Simulation summary

AlIn5As4Sb2 (P3m1) by DFT-r2SCAN => enthalpy of formation -0.33 eV atom⁻¹